Calculated properties

formula; symmetry; system; theory; remark; result
Ga2O3 in the amorphous phase; -; "Ga atom (bonded to 4 O; to 5 O without the defect; 2.28 Å from the defect) at an O vacancy (charge +2; the missing O was bonded to 3 Ga; nearest metals Ga at 1.4 Å, Ga at 2.0 Å, Ga at 2.3 Å, Ga at 2.7 Å and Ga at 3.3 Å)"; r2SCAN; "such values missed their lab check; a learned potential made the glass"; "C_Q (e²qQ/h) of ⁷¹Ga -24.0 MHz; ηQ 0.61"
single Mn adatom at a close-packed step of Ir(100); -; -; r²SCAN+rVV10; this method missed its lab check on barriers; "terrace migration energy for hopping, upper terrace 0.745 eV; step-edge diffusion barrier (hopping along the step's foot) 0.561 eV; Ea for step descent by hopping (initial state at the upper step edge) 1.110 eV; ΔEES for the hopping mechanism, ETS(descent) − ETS(terrace) 0.428 eV"
AlN(10-10), with one F on each top Al and one H on each top N; -; "Cl atom (bonded to Al of the surface; accepting an H bond from N) of reacted BCl3 (split into BCl2F (with F from the slab, with no bond to the surface) and Cl (on Al)), coverage 1.08 per nm²"; r²SCAN ΔSCF on r²SCAN+rVV10 geometries; "not checked against measurements; other products may be lower"; "chemical shift ΔEb of the chlorine 2p3/2 binding energy relative to chlorine bonded to boron in BCl3 vapour -1.76 eV; Cl 2p3/2 BE shift, initial-state part (reference: Cl bonded to B in gas-phase BCl3) -0.39 eV; final-state relaxation contribution to the Cl 2p3/2 chemical shift from chlorine bonded to boron in the free BCl3 molecule -1.37 eV"
H:Si(001)-2×1; -; band of the bend of SnH bonded to three Si (2 modes per cell) at the reacting site before the step H* + H* → H2(g) (at neighbouring atoms of two dimers in one row (Si-H and Sn-H)), 2.4 nm² surface cell; PBEsol; not checked against measurements; absolute IR intensity A per cell (E-field perpendicular to the surface) 0.4 km/mol
the reaction SiH3Cl* → SiH3* + Cl* on Ni-terminated δ-Ni2Si(100) (axes b < a < c) precovered with 2.9 PF3 per nm²; -; 1.05 nm² cell; harmonic transition-state theory on RPBE//rev-vdW-DF2; "an adsorbed state may be short-lived; it may split as it lands; the barrier may be too high, as the path starts above the reactants' lowest state; the layer rearranges into a higher form than its reference, and a lower one may exist"; "log10 of the forward rate constant in s⁻¹ at 200 °C 2.5; log10 of the forward rate constant in s⁻¹ at 300 °C 4.3; log10 of the forward rate constant in s⁻¹ at 400 °C 5.5"
TaN (tantalum mononitride); P-6m2, hexagonal; Ir dissolved, chemical potentials bounded by the elemental phases or spontaneous vacancy formation, competing compounds not considered; r2SCAN; not checked against measurements; "Q_int (equilibrium, Ta-rich, from the most stable site) 9.66 eV; Q_int (equilibrium, N-rich, from the most stable site) 12.31 eV"
TiSi2 (titanium disilicide); Fddd, orthorhombic; vacancy-assisted Rh migration, begun from Rh on an Si site and an Si vacancy, lowest pair with Rh relocated to an Ti site, axis convention c > b > a; optB86b-vdW on r²SCAN geometries; "not checked against measurements; the host rearranges differently round the pair and the lone vacancy"; vacancy–solute binding energy, positive for attraction 1.16 eV
non-polar orthorhombic (Pbcn) Hf0.75Zr0.25O2 with Sc on 6.25% of the cation sites and compensating vacancies on 1.56% of the O sites; -; stress-free, one quasi-random Hf23Zr7Sc2O63 cell; r2SCAN; not checked against measurements; E − E_Pca2_1 49.7 meV per formula unit
B1 magnesia; -; vacancy–Sc defect pair (V(O)–Sc(Mg)), most favourable atomic arrangement for each defect charge; r2SCAN; "the pair may not be bound; the supercell may bias an open shell's anisotropy; not checked against measurements"; "lowest diagonal component of the elastic dipole tensor in its principal axes, for charge state +2 and a Fermi level at the valence band edge (positive if it swells the crystal) 8.7 eV; intermediate principal value of the force dipole tensor (elastic dipole, positive for dilation of the crystal) in the +2 charge state, EF at the valence band top 9.3 eV; largest principal value of the elastic dipole tensor in charge state +2 with the Fermi level at the VBM (positive for lattice expansion) 9.3 eV"
C-type yttrium(III) oxide; -; Zn atom occupying an Y lattice site (Zn(Y)), charge -2, spin 1/2, on the Y site with 6 O at a mean 2.28 Å, about C1 symmetry, nucleus: Y with 6 O at 2.25 to 2.35 Å, 3.17 Å from the atom with the most spin; DD-PBE0 on HSE06 geometries; this charge is never the stable one; Voronoi spin population of the atom 0.080 electrons
monoclinic ZrO2; P21/c; Sc on Zr's site next to a vacancy of O, charge +2, spin 1/2, on the O site with 3 Zr at a mean 2.09 Å, about C1 symmetry, nucleus: Zr with 7 O at 2.04 to 2.28 Å, 4.66 Å from the atom with the most spin; HSE06; "the isotropic part is numerically unsure by about 3 MHz; the isotropic part lacks core polarization"; ⁹¹Zr isotropic hyperfine coupling constant -3.21 MHz
YAG (yttrium aluminum garnet); -; Gd atom occupying an Y lattice site (Gd(Y)), each chemical potential set to the energy per atom of the pure element; rev-vdW-DF2 with HSE06 band edges; "the guest's 4f shell is frozen; not checked against measurements"; "defect formation energy at mid-gap 0.36 eV; thermodynamically stable charge state at EF = E_VBM + Eg/2 0.00 e"
a-InGaZnO (In:Ga:Zn = 4:2:3); -; "O atom (bonded to 2 Ga and 2 Zn; to 1 In, 2 Ga and 1 Zn without the defect; 3.34 Å from the defect) at an O vacancy with one H 2.7 Å away (charge -1; as H on metal; the missing O was bonded to 1 In, 1 Ga and 1 Zn; the metals nearest to the vacant site are Zn at 1.8 Å, In at 1.8 Å, In at 2.8 Å, In at 2.9 Å and Ga at 3.1 Å)"; r2SCAN; "not checked against measurements; a learned potential made the glass; metals trap two of the electrons, and in HSE06 such forms are almost never as stable as charge +1; without the cell's charged background, about 0.2 eV higher per unit of positive charge; with the core hole its sign may differ"; "initial-state ΔBE(O 1s) vs. the O mean in the defect-free film -0.47 eV; initial-state chemical shift of the O 1s XPS binding energy from the same atom's defect-free value -0.55 eV"
3C-SiC; F-43m; B on C's site next to N on C's site, 3C polytype, charge +1, spin 1/2, about Cs symmetry, nucleus: B with 4 Si at 1.91 to 1.98 Å, part of the defect and with the most spin; HSE06; -; "CQ(¹¹B) 1.98 MHz; quadrupolar asymmetry parameter ηQ 0.06; Voronoi spin population of the atom 0.323 electrons; spin-up minus spin-down s occupation in the atom's PAW sphere 0.009 electrons; site-projected net spin of p character (PAW sphere) 0.187 electrons"
Rh thermal ALD on Rh(211) with Rh(CH2CHCH2)3 as the precursor and N2H4 as the co-reactant; -; doses: 10 Pa for 2 s then 100 Pa for 10 s, with 5 s purges; a mean-field microkinetic model on RPBE//rev-vdW-DF2 (worse than guessing on published processes); "this model missed its lab check; every site acts as a step edge in the model; the precursor already loosens a ligand as it lands; the model has no sink for the precursor's carbon, so any that stays limits growth; no growth of Rh, with solid C favoured; that may be false, as this functional puts deposition too far uphill"; net growth per cycle (GPC) of Rh at 100 °C 0.017 atoms/nm²
GeH2(GeH3)-H + ClO⁻ reaction (aqueous Ge–H oxidation, Ge cluster model); -; 3 extra explicit waters, c(etchant) = 1 mol/L, oxidation in one step; ωB97M-V/SMD//B3LYP-D4; this method missed its lab check; "Gibbs energy change ΔG for forming the prereaction complex from the separated reactants at 25 °C 31.1 kJ mol⁻¹; Gibbs energy of the transition state relative to the separated reactants (Ge-O forms, H-O forms, Ge-H breaks and O-Cl breaks, 25 °C) 133.8 kJ/mol; Gibbs free energy change from the separated reactants to the product complex at 25 °C -315.0 kJ mol⁻¹"
the reaction HfI4* + H* → HfI3* + HI* on Si-terminated HfSi(210) (axes b < c < a); -; -; r²SCAN+rVV10//rev-vdW-DF2; this method puts whole depositions too far uphill; reaction energy for separately adsorbed reactants and products 1.42 eV
gas-phase ion-pair formation e⁻ + Ni(vtms)(CO)3 → Ni(vtms)(CO)2⁻ + CO⁺ + e⁻; -; vtms: vinyltrimethylsilane; ωB97M-V//ωB97X-D3(BJ); "not checked against measurements; the double hybrid and the other functionals disagree"; 0 K thermochemical threshold energy 14.39 eV
gas-phase metathesis of RhF6 with SiH3N(CH3)2 to form Rh(N(CH3)2)F5 and SiH3F; -; -; transition-state theory with Eckart tunneling on PW6B95-D3(BJ)//ωB97X-D3(BJ); "not checked against measurements; in ωB97M-V at 300 °C it's limited by collisions, so only an upper bound; needs a change of spin, so may be far slower; overstated, as the saddle lies below the reactants; a path in another spin may be far faster"; "lg(k/cm³ molecule⁻¹ s⁻¹) for reaction on the quartet spin surface at 100 °C and p → ∞ -9.5; lg(k/cm³ molecule⁻¹ s⁻¹) for reaction on the quartet spin surface at 200 °C and p → ∞ -9.5; lg(k/cm³ molecule⁻¹ s⁻¹) for reaction on the quartet spin surface at 300 °C and p → ∞ -9.4; lg(k/cm³ molecule⁻¹ s⁻¹) for reaction on the quartet spin surface at 400 °C and p → ∞ -9.4"
gaseous La(iPrCp); -; name: (isopropylcyclopentadienyl)lanthanum; G0W0@ωB97X-D3(BJ)//ωB97X-D3(BJ); "not checked against measurements; a ground state's spin is unsure; spin-contaminated"; "ionization energy of occupied level 1, counted from the highest, degenerate levels grouped 4.9 eV; ionization energy of occupied level 2, counted from the highest, degenerate levels grouped 8.4 eV; ionization energy of occupied level 3, counted from the highest, degenerate levels grouped 8.6 eV; ionization energy of occupied level 4, counted from the highest, degenerate levels grouped 11.8 eV; ionization energy of occupied level 5, counted from the highest, degenerate levels grouped 11.8 eV; ionization energy of occupied level 6, counted from the highest, degenerate levels grouped 12.1 eV"
CdTe (F-43m) with Cl on 3.12% of the Te sites (4.5×10²⁰ cm⁻³); -; periodic array of neutral dopants, at the undoped r2SCAN+rVV10 lattice, no spin-orbit coupling; HSE06 on r²SCAN geometries; this method missed its lab check; "BM shift (undoped host, RBA, same electron density n) 1.142 eV; rigid-band electron optical effective mass of the undoped host at equal carrier density 0.342 m_e; unscreened plasma frequency ħω_p (rigid-band model of the undoped host, same electron density) 1.35 eV"
the reaction 72/5 CuAl(s) + [Al(N(CH3)2)3]2(g) → 8/5 Cu9Al4(s) + Al4C3(s) + 6 AlN(s) + 9 CH4(g); -; -; RPBE//rev-vdW-DF2; this method missed its lab check, putting depositions too far uphill; "reaction energy (electronic) -16.71 eV; ΔG_rxn (200 °C, each gas at 1 bar) -22.10 eV; ΔG_rxn (300 °C, each gas at 1 bar) -23.03 eV; ΔG_rxn (400 °C, each gas at 1 bar) -23.96 eV"
Si–N bond-breaking reaction between H3PO4 and Si(NH2)2(OH)-NHSiH3 (silicon nitride in the cluster approximation) under aqueous conditions; -; microsolvated by 2 additional waters, etchant at 1 mol L⁻¹, second alternative to the lowest-energy path found, associative mechanism; PBE0-D3(BJ)/SMD//B3LYP-D4; "this method missed its lab check; rough, as a constrained structure stands in for a saddle; ωB97M-V's Si-N barriers are far below those from measured etch rates"; overall free-energy barrier ΔG‡ (25 °C, largest climb from the reactants or any earlier minimum) 53.4 kJ mol⁻¹
gas-phase dissociative electron attachment e⁻ + VPhCl3 → VPhCl2⁻ + Cl; -; -; PBE0-D3(BJ)//ωB97X-D3(BJ); not checked against measurements; 0 K thermochemical threshold energy 0.94 eV